| Crystal | Symmetry | Case | Theory | Ionisation energy [eV] |
|---|---|---|---|---|
| CaSn2Te3 | - | (001) thin film, about 13 Å thick ({110} on the underlying cubic axes), with S for the outermost Te | DFT-PBEsol | 5.02 |
| Cs2CaCd2S4 | C2/m | (010) face, 4.2 Å film | r2SCAN+D3(BJ) | 4.43 |